Calculated properties

OFR2 gives a (101) film of Ir3Si (about 11 Å thick) a WF of 5.01 eV.
N12-SX gives the (010) surface of Bi2S2Se [Immm] (11.1 Å film) a VBM depth below vacuum of 5.46 eV.
HSE gives a substitutional arsenic impurity at the zinc site (As_Zn) in orthorhombic ZnSiO3 [Ibam] (1 in 8) a calculated maximum bandgap in the neighbourhood of the Fermi energy of 2.814 eV, a calculated highest occupied to lowest unoccupied eigenvalue gap of 2.294 eV, a total magnetic moment per cell of 1 μ_B and a largest single-site spin moment (m_max) of 0.311 μ_B.
BLYP gives a (11-20)-oriented surface of trigonal SrFeO6I [P312] (7.8 Å film) (remark: not the ground state; doubtful: it includes the strain energy of another functional's geometry) a surface energy γ of -0.01 J m⁻².
HSEsol predicts that a (100)-oriented surface of tetragonal SrPd2Si2 [I4/mmm] (10.7 Å film) has a WF of 3.80 eV.
rVV10 gives a substitutional sulfur impurity at the iodine site (S_I) (site 2 of 3) in monoclinic SnI2 [C2/m] (1 in 18) a calculated maximum bandgap in the neighbourhood of the Fermi energy of 1.373 eV and a calculated highest occupied to lowest unoccupied eigenvalue gap of 0.000 eV. Measurements on undoped SnI2 (C2/m) find a band gap of 2.4 eV.
r²SCAN gives a (10-10)-oriented surface of trigonal Pd2NiSb6 [P-31m] (17.2 Å film) a density of states N(E) averaged over approximately EF ± 0.2 eV of 0.507 states/eV per atom.
PET-OMat-S (machine-learned potential) predicts that orthorhombic Cr2Co3Ni3 [Fmmm] has an arithmetic mean of the Voigt and Reuss shear moduli of 112.2 GPa, a Hill-averaged Young's modulus of 276.4 GPa, a maximum phonon frequency at Γ (simulation cell) of 295.4 cm⁻¹, a mixing enthalpy with respect to Pm-3m CrNi3 and Pm-3m CrCo3 of 19.96 meV atom⁻¹, a Hill-averaged Poisson ratio of 0.232 and a speed of sound (longitudinal, polycrystalline) of 6.077 km/s.
SevenNet-0 (machine-learned potential) gives Hf2Ta6SiGe3 [C2] a formation energy per atom of -0.48 eV per atom.
GGA-PBEsol gives monoclinic Si4PN3 [C2/m] an energy at which optical absorption first reaches 10 per micrometre of 1.671 eV, a R(589 nm) of 29.52 %, a refractive index at a wavelength of 589 nm of 3.112, an extinction coefficient k at 589 nm of 0.869, a refractive index at a wavelength of 193 nm of 2.517 and an extinction coefficient k at 193 nm of 1.777.
HISS predicts that a (101)-oriented surface of B11 TiAg [P4/nmm] (5.4 Å film) (remark: doubtful: it includes the strain energy of another functional's geometry) has a surface energy γ of 1.82 J m⁻².
GGA-PBEsol predicts that the (100) surface of NaCuF3 [Pnma] (11.1 Å film) (remark: doubtful: two programs disagree under PBEsol) has a largest single-site spin moment (m_max) of 0.695 μ_B.